First-principles data

clean TiN (100) facet, WOCl4 adsorbed on a full inhibitor layer of butanethiol (bound by BuSH → C4H9S* + ½ H2; 5.6 per nm²), less one molecule per cell,, 1.78 nm² periodic slab model by transition-state theory on rev-vdW-DF2//r2SCAN+rVV10 (remark: not checked against measurements; it binds more strongly between the inhibitors; rates may be too high at low temperature; the adsorbed precursor is ionized, so this holds only at about one per cell; the reference layer relaxed to a lower form; with estimated vibrations) => Arrhenius activation energy of molecular desorption (400 °C) 0.66 eV, log10 of the rate constant of molecular desorption in s⁻¹ (250 °C) 10.3, log10 of the rate constant of molecular desorption in s⁻¹ (400 °C) 11.8, log10 of the rate constant of molecular desorption in s⁻¹ (550 °C) 12.6
clean (110) facet of W, reaction AlMe2(OiPr) → AlC4H10O* + CH3* (AlMe2(OiPr) = isopropoxodimethylaluminium) at a full inhibitor layer of butanethiol (bound by BuSH → C4H9S* + ½ H2; 6.1 per nm²), less one molecule per cell,, 1.48 nm² periodic slab model by optB88-vdW//r2SCAN+rVV10 (remark: not checked against measurements; the inhibitors move aside, over an unknown barrier; the reference layer relaxed to a lower form) => reaction energy (from the separated reactants to the adsorbed products) -0.19 eV